Simulation summary

monoclinic diindium trisulfide (P2_1/m, #11)
functional: PBEsol
cell length a: 6.378 Å
b: 3.892 Å
cell parameter along the c axis: 9.434 Å
ρ: 4.766 g/cm³
average nearest-neighbor distance: 2.533 Å
interaxial angle β in the conventional cell: 104.2 degrees
experimental value: In2S3 (I41/amd): density 4.63 g/cm³

In3GaAs4 (Pm-3m)
functional: PBEsol
formation energy per atom: -0.03 eV/atom

VPt2SSe5, neutral Pt vacancy (next to 6 Se) in a sheet, 27-atom cell, from the pure elements
functional: PET-OMat-S (machine-learned potential)
ΔE_f: 2.09 eV

tetragonal TaCo4Al3(100) (I4/mmm, #139), thickness t = 6.1 Å
functional: HSE12
remark: doubtful
E_vac − E_F: 4.57 eV

tetragonal HfZr3O8 (I-42m, #121)
functional: PBEsol
optical absorption threshold at 10 per micron: 4.508 eV
R at 589 nm: 17.59 %
refractive index at 589 nm: 2.445
589 nm extinction coefficient: 0.000
refractive index at 193 nm: 2.644
193 nm extinction coefficient: 1.034

orthorhombic cesium tetrabromogallate (Pnma, #62)
functional: GW (G₀W₀@r2SCAN)
calculated E_g^dir: 6.365 eV

orthorhombic SnGeSi10 (Pmm2, #25), Co_Si (site 7 of 10), on 1 of 20 sublattice sites
functional: MACE-MPA-0 (machine-learned potential)
ΔE_sub: 1.09 eV

Sc2SbAsO6 (Pm)
functional: HSE12s
remark: doubtful: it includes the strain energy of another functional's geometry
mixing energy relative to ScAsO3 and ScSbO3 in the R3m structure: 3.347 meV/atom

MoSi2-type Ti2Pd, La_Ti, on 1 of 18 sublattice sites
functional: SevenNet-0 (machine-learned potential)
ΔE_sub: 1.30 eV

orthorhombic Ca4ZnCu5Al2 (Amm2, #38)
functional: HSE06
calculated band gap E_g: 0.00 eV

trigonal Pb3Zr2TiO9 (P3m1, #156), neutral Ti_Pb (site 2 of 3), 30-site supercell
functional: r2SCAN
average outward movement of the atoms coordinating the defect site: -0.088 Å
largest atomic shift in the host crystal: 0.111 Å

rhombohedral TeSe2 (R-3m, #166), free-standing 2D crystal, 1 layer thick
functional: rVV10
conduction-band effective mass: 0.11 mₑ

tetragonal Ta3WRu2 (P4/mmm, #123)
functional: PBEsol
volume: 15.8 Å3/atom

orthorhombic RhNi3(001) (Pmmn, #59), thickness t = 8.8 Å
functional: HSE06
remark: doubtful: the run may have ended in a false, metastable or unconverged electronic or spin state
E_vac − E_F: 4.69 eV

hexagonal niobium(IV) selenide (P6_3/mmc, #194), Br_Se (site 2 of 2), on 1 of 32 sublattice sites
functional: LDA
remark: doubtful: it includes the strain energy of another functional's geometry
ΔE_sub: -0.97 eV

epsilon-dititanium nitride (P4_2/mnm, #136)
functional: LDA
D(E) averaged from about 0.4 eV below to about 0.4 eV above E_F: 0.529 states/eV per atom